Computed values

[LDA] Mn₄Co₂PbSi in No. 115 (remark: doubtful): net spin moment = 0.39 μB per atom
[rSCAN] PtAl₃ in No. 194 (remark: doubtful): density of states N(E) averaged over approximately E_F ± 0.2 eV = 0.383 states/eV per atom
[r2SCAN] NbMoPt₆ in No. 123: density of states N(E) averaged over approximately E_F ± 0.2 eV = 0.671 states/eV per atom, spin polarisation near the Fermi level = 72.12 %, largest local magnetic moment (spin contribution) = 2.052 Bohr magnetons
[HSE06] Ti₂Mo₃ in No. 166, lattice parameters set to V₂Mo₃ values: computed band gap = 0.00 eV
[OFR2] VPd2Ge in I4/mmm (remark: not the ground state): density of states N(E) averaged over approximately E_F ± 0.2 eV = 0.454 states/eV per atom, average v_F = 3.322 10⁵ m/s, spin polarisation near the Fermi level = 25.94 %, largest local magnetic moment (spin contribution) = 1.246 Bohr magnetons
[PBEsol+SOC] Sr₂SnIrO₆ in No. 12: density of states N(E) averaged over approximately E_F ± 0.2 eV = 0.435 states/eV per atom, largest local magnetic moment (spin contribution) = 0.118 Bohr magnetons, largest absolute orbital contribution to an atom's magnetic moment = 0.141 Bohr magnetons
[vdW-DF2] Zr₄V₄SiGe₃ in No. 6: density of states N(E) averaged over approximately E_F ± 0.4 eV = 0.715 states/eV per atom
[SCAN] Sr₂Au₆In in No. 225, pressure: 0.5 GPa (remark: doubtful): density of states N(E) averaged over approximately E_F ± 0.2 eV = 0.219 states/eV per atom
[r2SCAN] Na₂ZnSiS₄ in No. 7, lattice parameters set to Ag₂ZnSiS₄ values: CBM effective mass = 0.35 m0
[SG4] HfNb₂Ga₄ in No. 71: V/N = 16.5 Å3/atom
[mBJ] CdBAsO5 in P3121: CBM effective mass = 0.45 m0
[HSE06] Rb2TeAt6 in I4/m: lattice parameter along the a axis = 8.309 Å, unit-cell parameter c = 12.63 Å, calculated density = 5.935 g/cm³, avg. NN distance r_NN = 3.239 Å
[r2SCAN] orthorhombic SrCuO₂, under uniaxial strain of -2% in the [010] direction: maximum first-shell O–neighbour separation r_max = 1.955 Å, ⟨ε_⊥⟩ = 0.798 %
[MS0] Sr₂MnMoO₆ in No. 87 (remark: doubtful: it includes the strain energy of another functional's geometry): E_f = -2.60 eV per atom
[MACE-MPA-0 (machine-learned potential)] MnAlSi in No. 62: incompressibility = 164 GPa
[r2SCAN+rVV10] HfPt₂Se₆ in No. 12: V/N = 23.5 Å3/atom